Relaxed structures from a DFT study of interstitial O near the interface of amorphous HfO2 on amorphous In2O3

They can include metastable forms and reference structures, such as a clean host or a free molecule. Learned potentials proposed many of the starting structures, and made any amorphous part.

A periodic cell (Hf80In104O317, charge +2), relaxed in HSE06:
501
Lattice="11 11 0 -11 11 0 0 0 26.2338" pbc="T T T"
O -0.117 9.501 0.034
O -0.134 20.509 0.013
Hf 7.719 8.135 0.225
O -1.471 7.179 0.32
Hf -3.274 8.121 0.258
O -5.22 9.466 0.308
O 5.798 9.479 0.285
Hf -5.444 16.513 0.313
O -1.483 18.184 0.298
O -0.003 4.552 0.41
Hf -5.422 5.517 0.353
O -0.035 15.55 0.396
O 3.861 6.466 0.517
In 1.783 16.664 0.542
O 3.87 17.448 0.534
In 1.793 5.682 0.595
In 9.821 11.244 0.638
O -9.963 11.866 0.573
O 1.043 11.852 0.584
In -1.173 11.231 0.667
O 7.726 11.867 0.745
O -3.273 11.869 0.763
O 2.711 3.675 1.003
O 2.696 14.675 0.989
O -8.298 9.713 1.106
O 2.769 9.713 1.117
In -6.799 8.323 1.33
In 0.753 2.907 1.424
In 4.252 8.305 1.38
In -5.279 11.361 1.415
In 5.716 11.36 1.392
In 0.742 13.902 1.407
O -4.466 7.116 1.627
O 6.471 7.164 1.593
O -7.224 12.288 1.615
O 3.778 12.302 1.606
O -2.351 9.358 1.702
O 8.647 9.363 1.67
O -1.104 1.97 1.918
In -0.255 8.323 1.91
O -1.107 12.981 1.935
In -0.265 19.341 1.88
In -3.077 13.866 2.026
In 7.939 13.865 2.042
O 1.481 18.196 2.049
O 1.536 7.241 2.08
O -5.452 15.644 2.101
O 5.605 15.615 2.122
In -8.904 11.179 2.454
In 2.107 11.171 2.456
O 6.118 13.024 2.633
O -4.902 13.055 2.64
In -6.811 14.095 2.696
In 4.22 14.095 2.679
O 1.008 4.76 2.908
O 0.952 15.717 2.88
O -2.696 4.716 3.013
O 0.24 10.143 3.065
O -2.804 15.703 3.148
O 0.213 21.166 3.075
O 1.347 1.971 3.303
O -6.802 7.633 3.324
In 7.486 9.29 3.33
O 5.621 10.23 3.257
O -5.341 10.252 3.274
O 1.33 12.955 3.3
In -4.396 5.931 3.43
O 4.28 7.526 3.384
In -3.504 9.259 3.376
In -4.649 17.05 3.43
In -0.831 5.341 3.634
In -0.862 16.374 3.566
O -0.928 7.441 3.748
In 2.387 17.481 3.741
O -0.969 18.457 3.704
In 2.358 6.455 3.793
In -0.722 1.474 3.946
In -0.725 12.522 3.983
O -2.76 13.032 4.091
O 8.248 13.043 4.115
O 3.499 15.552 4.121
O 3.484 4.541 4.172
O 7.165 7.644 4.425
O -3.788 7.597 4.458
O -8.335 10.609 4.52
O 2.686 10.591 4.517
In -4.664 12 4.585
In 6.336 12.003 4.578
O 4.356 13.061 4.644
In 1.61 14.62 4.602
In 1.572 3.627 4.668
O -6.646 13.058 4.66
O -0.561 3.442 4.8
In -6.779 9.109 4.813
In 4.23 9.084 4.841
O -0.575 14.497 4.873
In 0.803 9.608 5.026
O -3.105 10.486 4.986
O 7.886 10.485 4.959
In 0.784 20.614 5.037
O 2.237 19.081 5.244
O 2.253 8.059 5.265
In -2.863 14.773 5.269
O -4.578 5.045 5.404
O -4.67 16.119 5.386
In -2.69 3.603 5.54
O 1.332 16.616 5.509
O 1.27 5.607 5.578
In -2.018 7.541 5.629
In -2.08 18.567 5.571
O -0.3 0.49 5.707
O -1.77 5.511 5.687
O -0.274 11.498 5.7
O -1.783 16.553 5.673
In -6.235 14.769 5.821
In 4.801 14.769 5.791
O -5.896 10.736 6.138
In -7.777 11.911 6.133
In 3.209 11.924 6.13
O 5.085 10.744 6.171
O 6.695 13.424 6.23
O -4.302 13.503 6.208
O 1.846 2.571 6.44
O -0.619 8.914 6.45
O 1.835 13.591 6.393
O -0.677 19.908 6.443
O -6.359 7.96 6.596
O 4.62 7.978 6.641
In -1.972 10.573 6.675
In 8.982 10.577 6.675
In -0.178 15.855 6.815
In 2.637 17.768 6.912
In -0.246 4.981 7.035
In 2.594 6.755 6.982
In -4.963 6.383 7.123
O 7.583 7.882 7.149
O 4.155 5.251 7.229
In 5.979 6.391 7.176
O -3.397 7.916 7.162
O 4.17 16.268 7.181
O -1.358 3.14 7.444
O 4.222 13.414 7.45
In 0.326 1.636 7.529
O -6.764 13.374 7.474
O -9.125 10.935 7.603
O 1.925 10.956 7.63
In 0.374 12.613 7.556
O -1.121 14.177 7.683
In -5.241 9.386 7.798
In 5.68 9.418 7.864
In 6.007 12.426 7.888
In -4.931 12.464 7.88
O 1.563 5.038 8.147
O -3.564 10.835 8.095
O 7.404 10.792 8.093
O 1.529 16.051 8.11
O -0.92 6.473 8.344
O -0.822 11.102 8.386
O 10.114 11.15 8.403
O 1.535 18.726 8.379
In 2.966 3.634 8.538
In 2.996 14.699 8.519
O -1.168 17.056 8.455
O -3.718 5.213 8.586
O 1.688 7.706 8.566
In 0.421 9.307 8.593
O -3.806 16.195 8.641
In 0.417 20.428 8.552
O -6.288 10.935 8.943
O 4.723 11.03 9.024
In -2.721 7.227 9.077
O -5.013 7.766 9.104
O 5.952 7.757 9.104
In -2.803 18.3 9.067
O 1.577 13.221 9.345
In -1.96 15.13 9.341
O 1.54 2.168 9.372
In -2.282 3.51 9.361
In -8.306 11.366 9.573
In 2.703 11.398 9.619
O 6.617 13.433 9.607
In 0.638 17.221 9.554
In 0.696 6.072 9.733
O -1.403 8.908 9.702
O -4.49 13.284 9.738
O -1.37 19.844 9.661
O -0.519 4.34 9.97
In 8.622 10.828 10.032
In -2.273 10.869 9.987
O 4.074 15.355 10.11
O 4.062 4.184 10.17
In -4.928 15.357 10.203
In 6.07 15.522 10.161
O -9.544 9.94 10.385
O 1.419 10.005 10.428
O -0.31 15.589 10.518
O -1.688 1.817 10.625
O -1.473 12.848 10.612
In -5.424 11.705 10.765
O 6.641 10.063 10.863
In 5.561 11.906 10.893
O -4.235 10.068 10.962
In 0.381 2.904 11.116
In 0.539 13.8 11.105
O -7.404 7.424 11.25
O -3.047 7.354 11.179
In -5.306 8.005 11.152
In 5.66 8.005 11.157
O -3.06 18.37 11.164
O -3.149 4.281 11.301
O 3.584 7.434 11.281
O -3.061 15.295 11.264
O 0.484 7.199 11.443
O -7.328 12.011 11.35
O 3.592 12.256 11.352
O 0.596 18.111 11.408
O 1.651 4.803 11.521
O -5.206 5.933 11.712
O 5.765 5.859 11.71
In -1.275 8.298 11.805
In -1.227 19.265 11.779
In 3.646 5.423 11.886
In 2.007 8.627 11.862
O 1.953 15.322 11.931
In 2.048 19.62 11.873
In 3.75 16.431 11.987
O 9.028 10.244 12.069
O -1.938 10.339 12.08
In -2.385 13.637 12.297
In 8.314 13.609 12.438
O -4.168 12.225 12.522
O 6.763 12.226 12.492
In -3.293 5.893 12.724
In -3.318 16.94 12.69
O 1.093 1.754 12.764
O 0.946 12.56 12.814
In 0.285 16.456 12.795
O -0.771 3.704 12.866
In 0.243 5.534 12.985
In -7.881 13.149 12.986
O -0.707 14.678 13.025
In 7.116 10.263 13.134
In 3.011 13.429 13.072
O 4.592 14.723 13.129
O -5.167 8.645 13.174
O 5.819 8.641 13.165
O -6.745 14.804 13.152
O 0.2 9.079 13.304
In -3.721 10.1 13.281
O -1.451 17.775 13.331
O 0.24 20.008 13.269
O -1.473 6.806 13.387
In -0.487 11.012 13.373
O -4.95 13.018 13.363
O 3.105 9.144 13.529
O -7.844 9.08 13.556
In 10.198 10.757 13.707
O -4.122 14.079 13.815
O -1.782 12.557 14.019
O 9.305 12.585 14.017
O 7.267 14.466 14.206
O 4.009 17.101 14.174
O 1.469 4.134 14.327
O 4.077 6.12 14.277
O 1.66 14.813 14.445
Hf 0.167 2.662 14.553
O -4.231 6.004 14.573
O 8.832 9.302 14.646
O -7.354 11.994 14.611
O 3.65 12.097 14.598
O -4.035 16.604 14.612
O 0.83 17.36 14.64
O 0.838 6.59 14.72
Hf -6.463 8.091 14.741
Hf 4.476 8.165 14.743
O -2.243 9.28 14.686
Hf 0.13 13.646 14.689
In -8.76 10.408 14.813
In 2.277 10.516 14.824
Hf 5.473 15.315 14.822
Hf -5.752 15.385 14.839
O 0.529 0.529 15.132
Hf -0.517 8.078 15.141
O -4.096 11.282 15.13
O 6.933 11.31 15.117
Hf -0.499 18.896 15.119
O 0.494 11.573 15.207
Hf 2.476 16.489 15.529
Hf 2.39 5.578 15.568
Hf 7.983 13.195 15.631
O -1.461 14.575 15.641
O -1.291 3.586 15.681
O 6.238 8.284 15.703
O 1.213 8.95 15.75
Hf -3.026 13.118 15.68
O 1.212 19.786 15.706
O -4.771 8.424 15.82
O 3.566 3.908 15.952
O 3.926 9.802 16.027
O 3.675 14.89 15.984
O -7.127 9.758 16.08
Hf -6.086 11.605 16.201
Hf 4.945 11.666 16.176
O -5.072 13.641 16.193
O -1.742 6.518 16.271
O 3.304 7.271 16.347
O 5.947 13.591 16.27
O -1.719 17.457 16.266
O 3.366 18.199 16.341
Hf -3.808 6.816 16.448
Hf -3.803 17.762 16.433
Hf -2.946 10.009 16.508
Hf 8.095 10.027 16.483
O 0.947 2.437 16.573
O -1.901 11.798 16.625
O 9.18 11.765 16.571
O -5.242 5.358 16.72
O 0.796 13.493 16.717
O -5.323 16.388 16.72
O -0.972 9.356 16.924
O -0.974 20.242 16.883
Hf -1.583 4.721 17.291
Hf -1.619 15.672 17.323
Hf 0.127 0.794 17.403
O 1.72 5.081 17.389
Hf 2.227 8.556 17.434
O 6.258 10.675 17.435
O 1.76 16.064 17.371
Hf 2.282 19.525 17.395
O -2.942 3.217 17.492
O -4.741 10.726 17.484
Hf 0.088 11.761 17.46
O -2.986 14.169 17.535
O -7.331 12.175 17.623
O 3.651 12.171 17.606
Hf 2.559 3.143 17.667
O 7.786 8.322 17.728
Hf 2.589 14.132 17.658
O -3.178 8.35 17.786
O -9.476 10.418 17.866
O 1.515 10.431 17.944
Hf -4.771 14.985 17.997
Hf 6.266 14.979 18.02
O 0.647 7.498 18.146
O 0.688 18.479 18.133
O -3.334 16.578 18.23
O -3.32 5.603 18.262
O -6.599 14.43 18.558
O 4.423 14.42 18.579
O -0.379 4.44 18.798
Hf -1.097 8.616 18.849
O 8.49 10.332 18.798
O -2.521 10.358 18.846
O -0.383 15.444 18.801
Hf -1.067 19.588 18.818
O 1.508 1.686 18.945
O -0.904 1.542 19.037
O 1.515 12.675 18.984
Hf -4.437 9.682 19.15
Hf 6.568 9.663 19.108
O -0.917 12.546 19.07
O -7.81 9.059 19.195
O 3.204 9.062 19.206
Hf 1.198 5.83 19.395
O 5.838 7.839 19.41
O -5.157 7.851 19.408
Hf -8.069 11.157 19.385
Hf 2.945 11.167 19.4
Hf 1.219 16.819 19.364
O 2.137 3.9 19.643
O 3.125 6.299 19.574
O 2.15 14.896 19.635
O 3.143 17.295 19.571
O -1.952 7.194 19.938
O -6.027 10.735 19.924
O 4.997 10.747 19.9
O -1.965 18.18 19.901
Hf 0.24 2.922 20.145
O -4.867 15.458 20.071
O 6.149 15.459 20.094
Hf -3.849 6.393 20.234
Hf 0.255 13.919 20.153
Hf -3.863 17.389 20.233
O -0.491 20.887 20.239
O -0.503 9.893 20.276
Hf 8.956 11.567 20.421
Hf -6.975 7.677 20.523
Hf 4.021 7.674 20.528
Hf -2.051 11.577 20.464
Hf -6.897 14.655 20.533
Hf 4.111 14.653 20.542
O -3.779 12.783 20.638
O 7.227 12.784 20.612
O 0.479 18.412 20.632
O 0.491 7.417 20.66
O -7.331 12.694 20.8
O 3.676 12.691 20.812
O 7.207 10.222 21.045
O -3.813 10.229 21.082
O 0.287 4.895 21.19
O -9.069 10.74 21.212
O 1.941 10.732 21.228
O 0.297 15.892 21.184
O -1.396 2.445 21.344
O -2.567 5.125 21.314
O -2.569 16.113 21.291
O -1.388 13.446 21.37
O -5.526 6.645 21.51
O 5.468 6.632 21.516
Hf 5.654 11.761 21.547
Hf -5.362 11.766 21.56
Hf 0.841 20.082 21.73
Hf 0.85 9.084 21.758
Hf 7.447 14.482 21.848
Hf -1.095 17.512 21.839
Hf -1.094 6.518 21.87
Hf -3.547 14.478 21.861
O 1.103 2.453 21.996
O 3.207 4.702 21.981
O -3.2 7.568 22.038
O 1.115 13.456 22.002
O 3.21 15.704 21.988
O -3.203 18.558 22.009
O 2.769 19.069 22.044
O 2.78 8.06 22.062
O -5.62 13.844 22.15
O 5.39 13.837 22.153
O -1.673 11.094 22.407
O 9.341 11.089 22.368
O -0.992 19.494 22.637
O -0.986 8.5 22.667
O -6.736 10.922 22.748
O 4.273 10.92 22.737
Hf -8.51 12.063 22.817
Hf 2.501 12.06 22.821
Hf -2.954 9.534 22.915
Hf 8.047 9.537 22.882
Hf 1.332 4.43 23.02
Hf 1.333 15.432 23.012
O -4.55 4.783 23.206
O 0.685 6.445 23.19
O -4.542 15.777 23.203
O 0.677 17.45 23.176
Hf -0.761 1.755 23.284
Hf -0.749 12.751 23.307
Hf -4.555 6.808 23.39
Hf 6.462 6.801 23.386
O -4.214 11.314 23.541
O 6.794 11.302 23.515
O -2.772 13.77 23.541
O 8.226 13.757 23.516
O -4.853 8.84 23.649
O 6.152 8.829 23.632
Hf -6.564 15.389 23.626
Hf 4.437 15.397 23.64
O -10.163 11.578 23.832
O 0.842 11.572 23.83
O -7.993 13.812 23.82
O 3.014 13.815 23.826
O 1.135 20.021 23.828
O -1.723 6.245 23.944
O 1.146 9.013 23.85
O -1.738 17.24 23.915
O -0.224 3.617 24.002
O 4.557 6.424 23.994
Hf 2.608 7.295 24.03
O -0.218 14.62 24.001
O 4.533 17.44 23.968
Hf 2.597 18.308 24.011
O 2.509 5.208 24.5
Hf 5.025 10.295 24.547
O 2.495 16.217 24.507
Hf -5.981 10.301 24.561
Hf -0.531 7.858 24.718
Hf -0.538 18.852 24.692
O -2.427 8.985 24.822
O 8.571 8.98 24.792
O -7.51 8.923 24.938
O 3.504 8.921 24.929
O -7.846 11.449 24.878
O 3.156 11.443 24.876
O -1.624 12.1 25.047
O 9.367 12.088 25.016
Hf -3.552 12.738 25.117
Hf 7.448 12.748 25.106
In -1.567 4.679 25.313
In -1.588 15.674 25.286
O -4.121 6.571 25.411
O -4.101 17.553 25.406
Hf -9.255 10.142 25.528
Hf 1.77 10.124 25.548
O -6.014 14.88 25.518
O 4.987 14.898 25.533
O 1.258 7.317 25.617
O -5.505 12.117 25.609
O 5.496 12.125 25.585
O 1.247 18.325 25.598
In -7.441 13.25 25.891
In 3.562 13.254 25.883
O -3.118 3.561 26.187
O -3.135 14.572 26.2

A periodic cell (Hf80In104O317, charge +1, net moment 1 μB), relaxed in HSE06:
501
Lattice="11 11 0 -11 11 0 0 0 26.2338" pbc="T T T"
O -0.117 9.491 0.028
O -0.132 20.488 0.016
Hf 7.706 8.114 0.227
Hf -5.435 5.513 0.343
O -1.474 7.181 0.333
Hf -3.273 8.116 0.26
O -5.206 9.469 0.298
O 5.778 9.47 0.303
Hf -5.462 16.5 0.294
O -1.49 18.17 0.313
O -0.031 4.507 0.387
O -0.034 15.55 0.386
O 3.835 6.443 0.495
In 1.784 16.66 0.549
O 3.865 17.452 0.54
In 1.764 5.643 0.597
O -9.972 11.831 0.575
O 1.024 11.861 0.586
In -1.18 11.223 0.687
In 9.808 11.209 0.654
O 7.712 11.846 0.755
O -3.284 11.863 0.769
O 2.689 3.651 0.981
O 2.686 14.672 1.001
O -8.266 9.683 1.123
O 2.744 9.722 1.113
In 4.204 8.29 1.349
In 0.732 2.865 1.394
In -6.743 8.308 1.372
In -5.29 11.353 1.412
In 5.693 11.357 1.405
In 0.721 13.908 1.423
O -4.515 7.141 1.622
O 6.448 7.143 1.578
O -7.239 12.278 1.604
O 3.76 12.303 1.62
O 8.631 9.349 1.67
O -2.362 9.357 1.703
O -1.129 1.948 1.932
In -0.264 8.318 1.906
In -0.276 19.31 1.883
O 1.535 7.239 2.047
O -1.13 12.981 1.951
In -3.101 13.864 2.033
In 7.919 13.868 2.035
O -5.458 15.625 2.079
O 5.582 15.619 2.118
O 1.468 18.17 2.063
In -8.911 11.157 2.454
In 2.082 11.176 2.456
O -4.92 13.037 2.648
O 6.103 13.024 2.641
In -6.818 14.085 2.678
In 4.2 14.1 2.688
O -2.719 4.745 2.937
O 0.981 4.752 2.864
O 0.916 15.688 2.882
O 0.216 10.143 3.047
O 0.213 21.126 3.048
O -2.83 15.703 3.146
O 1.318 1.955 3.283
In 7.457 9.301 3.323
O -5.375 10.232 3.266
O 5.593 10.24 3.27
O 1.301 12.95 3.313
In -4.424 5.938 3.426
O 4.257 7.534 3.36
O -6.798 7.61 3.362
In -3.523 9.267 3.376
In -4.667 17.043 3.415
In -0.862 5.34 3.584
In -0.886 16.356 3.585
O -0.98 18.44 3.709
In 2.346 6.465 3.765
O -0.903 7.44 3.754
In 2.373 17.473 3.755
In -0.749 1.515 3.967
In -0.76 12.534 4.002
O 3.478 4.549 4.13
O -2.794 13.05 4.11
O 8.224 13.099 4.136
O 3.467 15.553 4.129
O -3.77 7.591 4.441
O 7.145 7.647 4.403
O -8.366 10.603 4.522
O 2.651 10.6 4.516
In 1.587 3.619 4.61
In -4.703 12 4.604
In 6.306 12.015 4.59
O -6.691 13.065 4.649
In 1.58 14.616 4.616
O 4.329 13.073 4.653
O -0.547 3.472 4.831
In -6.802 9.113 4.836
In 4.202 9.095 4.82
O 7.871 10.518 4.932
O -0.602 14.496 4.896
In 0.764 9.609 5.01
O -3.131 10.508 4.965
In 0.756 20.596 5.014
O 2.228 8.072 5.233
O 2.215 19.073 5.244
In -2.918 14.776 5.292
O -4.61 5.049 5.4
O -4.71 16.124 5.374
O 1.293 5.607 5.528
O 1.282 16.613 5.504
In -2.762 3.627 5.566
O -1.811 5.499 5.61
In -2.018 7.528 5.645
In -2.104 18.558 5.556
O -0.329 0.48 5.688
O -0.314 11.495 5.709
O -1.827 16.545 5.675
In -6.272 14.768 5.822
In 4.76 14.778 5.813
O -5.942 10.756 6.147
In -7.815 11.918 6.133
In 3.174 11.924 6.133
O 5.048 10.748 6.162
O -4.368 13.505 6.221
O 6.643 13.43 6.25
O 1.796 2.567 6.392
O -0.651 8.933 6.44
O 1.795 13.569 6.396
O -0.696 19.903 6.422
O -6.395 7.999 6.625
O 4.592 7.98 6.617
In -2.026 10.574 6.678
In 8.957 10.56 6.66
In -0.232 15.836 6.827
In -0.241 4.912 6.887
In 2.582 6.767 6.939
In 2.605 17.755 6.909
In -5.007 6.415 7.128
O -3.422 7.925 7.143
O 7.568 7.89 7.126
O 4.112 5.263 7.207
In 5.949 6.393 7.177
O 4.15 16.287 7.172
O -1.391 3.147 7.448
In 0.297 1.63 7.502
O -6.836 13.397 7.482
O 4.17 13.417 7.473
O -9.152 10.948 7.614
O 1.883 10.953 7.642
In 0.328 12.609 7.57
O -1.163 14.154 7.692
In 5.657 9.422 7.845
In -5.301 9.416 7.878
In 5.963 12.438 7.916
In -5.003 12.47 7.918
O 1.496 5.037 8.112
O -3.616 10.841 8.061
O 7.374 10.806 8.059
O 1.514 16.032 8.082
O -1.028 6.413 8.165
O -0.892 11.11 8.41
O 10.086 11.149 8.385
O 1.519 18.723 8.376
O 1.616 7.73 8.479
O -1.186 17.004 8.456
In 0.423 20.439 8.541
In 2.926 3.675 8.567
O -3.739 5.19 8.58
In 0.413 9.384 8.566
In 2.935 14.665 8.578
O -3.819 16.203 8.61
In -2.753 7.236 9.044
O -6.322 10.978 8.996
O 4.7 11.015 9.024
In -2.817 18.243 9.03
O -5.043 7.706 9.077
O 5.941 7.771 9.077
O 1.451 2.204 9.333
In -2.31 3.605 9.336
O 1.515 13.19 9.379
In -1.982 14.994 9.425
In 0.539 6.188 9.548
In 0.614 17.194 9.521
In -8.327 11.42 9.587
In 2.691 11.397 9.636
O 6.564 13.432 9.637
O -1.378 19.838 9.6
O -1.369 8.842 9.681
O -4.543 13.337 9.721
In 8.581 10.81 9.982
In -2.363 10.855 10.016
O 4.032 4.332 10.134
O -0.57 4.464 10.062
O 4.051 15.419 10.086
In -4.95 15.383 10.178
In 6.043 15.533 10.172
O -9.568 9.971 10.396
O 1.418 9.979 10.413
O -0.288 15.558 10.521
O -1.731 1.84 10.578
O -1.605 12.9 10.62
O -4.309 10.026 10.775
O 6.667 10.076 10.823
In -5.444 11.804 10.918
In 5.564 11.887 10.921
In 0.212 2.845 11.031
O -3.028 7.311 11.149
In -5.264 8.036 11.142
In 5.706 8.077 11.14
O -3.039 18.382 11.123
O 3.61 7.509 11.228
In 0.394 13.68 11.162
O -3.171 4.275 11.293
O -7.369 7.447 11.278
O -7.418 12.267 11.276
O 3.601 12.26 11.341
O -3.096 15.284 11.277
O 0.564 7.034 11.421
O 0.617 18.088 11.362
O 5.798 5.951 11.618
O 1.829 4.437 11.715
O -5.207 5.952 11.726
In -1.206 19.246 11.68
In -1.244 8.24 11.778
In 3.737 5.541 11.918
In 2.003 8.615 11.86
O 1.988 15.236 11.901
In 2.052 19.608 11.851
O 9.042 10.232 12.038
O -1.924 10.259 12.044
In 3.739 16.441 11.986
In -2.655 13.575 12.429
In 8.28 13.615 12.44
O -4.169 12.145 12.476
O 6.775 12.195 12.515
O 0.864 1.601 12.644
In -8.189 13.697 12.62
In -3.326 16.925 12.644
In -3.288 5.88 12.732
In 0.286 16.339 12.677
O 0.962 12.457 12.832
O -0.788 3.679 12.874
In 0.269 5.448 12.936
In 2.994 13.444 13.041
O -0.722 14.569 12.977
O -6.497 14.792 13.036
O 4.593 14.735 13.123
O -5.146 8.747 13.158
O 5.879 8.689 13.181
O 0.245 8.996 13.238
In 7.221 10.273 13.226
In 10.528 10.983 13.247
O -1.426 17.723 13.224
O 0.225 20.017 13.174
In -3.732 10.267 13.252
O -1.447 6.774 13.365
O 3.149 9.145 13.502
In -0.555 10.896 13.469
O -7.92 9.087 13.577
O 9.279 12.535 13.986
O 3.983 6.134 14.114
O -1.731 12.505 14.06
O -7.759 12.211 14.24
O -3.778 14.382 14.172
O 7.266 14.535 14.174
O 4.027 17.112 14.19
O 1.563 3.925 14.278
O -6.466 12.271 14.338
O 1.679 14.795 14.43
O -4.186 16.955 14.504
O 0.879 17.326 14.45
Hf 0.121 2.599 14.61
O -4.246 6.052 14.569
O 3.681 12.098 14.574
O 0.841 6.43 14.71
Hf -6.419 8.14 14.683
Hf 4.501 8.115 14.696
O -2.125 9.342 14.669
Hf 0.157 13.596 14.66
O 8.84 9.171 14.815
In 2.293 10.516 14.76
Hf -5.539 15.262 14.753
Hf 5.456 15.359 14.809
Hf -0.563 18.774 14.879
In -8.864 10.253 14.975
Hf -0.487 7.986 15.132
O 6.963 11.329 15.137
O -10.492 11.475 15.064
O -3.995 11.305 15.213
O 0.529 11.519 15.234
Hf 2.483 5.484 15.501
Hf 2.457 16.516 15.489
Hf 7.95 13.22 15.589
O -1.288 3.61 15.657
O 1.244 8.878 15.678
Hf -2.989 13.184 15.651
O -1.299 14.586 15.695
O 6.117 8.332 15.848
O -4.785 8.434 15.828
O -6.977 9.941 15.836
O 1.024 19.643 15.761
O 3.648 3.822 15.873
O 3.857 9.783 16.047
O 3.669 14.943 15.995
Hf 4.928 11.658 16.171
O 5.922 13.606 16.238
O -1.683 17.477 16.168
O -1.753 6.502 16.252
O 3.354 7.186 16.304
Hf -5.866 11.561 16.341
O -5.018 13.581 16.308
O 3.298 18.32 16.292
Hf -3.79 17.828 16.365
Hf -3.82 6.838 16.462
Hf -2.8 10.029 16.532
Hf 8.189 10.132 16.526
O 0.951 2.362 16.56
O 9.168 11.928 16.584
O -5.226 16.342 16.62
O -5.256 5.383 16.728
O -1.792 11.796 16.662
O 0.902 13.458 16.697
O -0.918 9.222 16.936
O -0.817 20.764 17.217
Hf -1.595 4.717 17.28
O 1.805 5.011 17.346
Hf 2.32 8.557 17.338
Hf -1.566 15.721 17.305
O 1.73 16.121 17.348
Hf 0.092 0.678 17.431
O 6.262 10.69 17.425
O -2.969 3.241 17.459
Hf 0.143 11.776 17.465
O -2.915 14.23 17.522
Hf 2.108 19.395 17.475
Hf 2.602 3.07 17.599
O -9.26 10.409 17.64
O -4.598 10.72 17.578
O -7.244 12.171 17.635
O 3.646 12.168 17.599
Hf 2.597 14.173 17.644
O 7.971 8.378 17.683
O -3.178 8.344 17.776
O 1.5 10.375 17.978
Hf -4.725 15.004 17.967
Hf 6.252 14.993 18.011
O 0.76 7.442 18.093
O -3.316 16.645 18.2
O 0.516 18.442 18.216
O -3.323 5.602 18.275
O -6.576 14.488 18.512
O 4.428 14.399 18.592
O -0.351 4.413 18.75
O -0.376 15.425 18.82
O 1.515 1.577 18.933
Hf -0.946 8.57 18.901
O -2.402 10.288 18.872
O 8.379 10.397 18.902
Hf -1.148 19.646 18.867
O 1.542 12.671 19.006
O -0.899 1.5 19.069
Hf 6.509 9.697 19.114
O -0.883 12.534 19.096
O -7.903 9.012 19.202
O 3.273 9.03 19.16
Hf -4.324 9.584 19.174
Hf 1.257 5.777 19.317
Hf -8.028 11.107 19.335
O -5.16 7.794 19.389
O 5.889 7.825 19.375
Hf 2.937 11.151 19.394
Hf 1.175 16.804 19.431
O 3.094 17.339 19.534
O 2.151 3.819 19.592
O 3.181 6.216 19.593
O 2.153 14.91 19.636
O -1.965 7.215 19.939
O -6.002 10.594 19.919
O 4.983 10.788 19.903
O -1.951 18.161 19.955
Hf 0.267 2.881 20.111
O -4.821 15.435 20.06
O 6.148 15.444 20.104
Hf -3.85 6.366 20.246
Hf 0.263 13.902 20.165
Hf -3.834 17.37 20.22
O -0.431 9.894 20.323
O -0.507 20.889 20.29
Hf 4.044 7.64 20.5
Hf -6.978 7.678 20.513
Hf -2.01 11.547 20.471
Hf 8.932 11.591 20.47
Hf -6.87 14.631 20.483
O 0.472 7.429 20.567
O -3.756 12.739 20.628
Hf 4.109 14.63 20.554
O -7.25 12.647 20.709
O 7.217 12.79 20.654
O 0.511 18.386 20.719
O 3.663 12.685 20.847
O 0.318 4.883 21.136
O -3.768 10.194 21.082
O 7.135 10.212 21.106
O -9.034 10.714 21.199
O 1.978 10.696 21.24
O 0.295 15.873 21.214
O -2.544 5.106 21.304
O -2.563 16.099 21.321
O -1.377 2.448 21.359
O -1.384 13.433 21.385
O -5.535 6.637 21.517
O 5.492 6.628 21.499
Hf -5.359 11.728 21.509
Hf 5.646 11.754 21.581
Hf -1.073 6.503 21.839
Hf 0.884 9.047 21.762
Hf -3.539 14.448 21.848
Hf 0.856 20.079 21.756
O 3.225 4.654 21.946
Hf 7.454 14.482 21.869
Hf -1.101 17.508 21.878
O 1.137 2.431 21.961
O -3.194 7.54 22.047
O 2.801 8.027 22.038
O 1.115 13.435 22.018
O 3.209 15.698 21.992
O -3.196 18.559 22.036
O -5.606 13.815 22.122
O 2.794 19.05 22.064
O 5.386 13.836 22.182
O -1.659 11.077 22.423
O 9.308 11.09 22.407
O -0.973 8.475 22.66
O -6.716 10.928 22.744
O -0.987 19.494 22.671
O 4.275 10.896 22.757
Hf -8.509 12.033 22.804
Hf 2.505 12.044 22.826
Hf -2.942 9.52 22.921
Hf 8.033 9.521 22.905
Hf 1.349 4.415 22.964
Hf 1.334 15.413 23.039
O 0.724 6.447 23.109
O -4.538 4.78 23.211
O -4.541 15.752 23.193
O 0.668 17.422 23.228
Hf -0.752 1.74 23.294
Hf -0.749 12.735 23.319
Hf -4.561 6.805 23.395
Hf 6.467 6.776 23.382
O -2.771 13.751 23.544
O 8.233 13.758 23.539
O -4.851 8.828 23.643
O -4.194 11.286 23.552
O 6.785 11.293 23.558
Hf -6.558 15.356 23.598
Hf 4.442 15.379 23.641
O 6.152 8.806 23.675
O -10.164 11.553 23.801
O 0.848 11.551 23.843
O -7.974 13.776 23.8
O 3.007 13.807 23.833
O 1.153 20.002 23.839
O -1.68 6.218 23.938
O 1.156 8.989 23.856
O -1.751 17.236 23.937
O -0.2 3.606 23.968
O 4.559 6.4 23.979
Hf 2.611 7.265 24.024
O -0.221 14.602 24.015
O 4.541 17.417 23.993
Hf 2.607 18.291 24.025
O 2.512 5.179 24.454
O 2.503 16.201 24.523
Hf -5.974 10.294 24.555
Hf 5.022 10.278 24.573
Hf -0.533 7.839 24.715
Hf -0.535 18.844 24.711
O -2.424 8.963 24.823
O 8.572 8.978 24.817
O -7.49 8.905 24.935
O 3.492 8.901 24.947
O -7.857 11.419 24.878
O 3.158 11.438 24.884
O 9.382 12.1 25.043
O -1.623 12.083 25.059
Hf -3.553 12.719 25.114
Hf 7.444 12.725 25.119
In -1.579 4.628 25.274
In -1.599 15.659 25.291
O -4.108 6.556 25.414
O -4.101 17.529 25.403
Hf 1.756 10.133 25.537
O -6.023 14.863 25.502
O 4.98 14.887 25.536
O 1.232 7.243 25.588
Hf -9.233 10.094 25.554
O -5.511 12.11 25.602
O 5.484 12.12 25.607
O 1.264 18.339 25.621
In -7.445 13.233 25.871
In 3.55 13.251 25.894
O -3.136 3.545 26.182
O -3.142 14.556 26.202
